When SnTiSSe3 (P3m1) is calculated with PBE+D3(BJ), the enthalpy of formation is -0.76 eV atom⁻¹.

We ran DFT (LDA) on SnGeO2 (P4/nmm) (remark: without LO-TO splitting) and found that its top zone-centre optical mode is 552 cm^-1.

We ran DFT-PBEsol on orthorhombic scandium tantalate (Cmc2₁) (at 10 GPa) and found that its mean atomic volume is 11.6 Å³/atom.

We ran DFT (LDA) on WO3 (Pm-3m) and found that its mass density is 7.221 g cm⁻³, its average nearest-neighbour interatomic distance is 1.882 angstrom, its shortest center-to-vertex distance in the W coordination polyhedron is 1.882 angstrom and its d_max from W to its first coordination shell is 1.882 angstrom. Experiment gives WO3 (monoclinic, P21/c) a density of 7.2 g/cm³.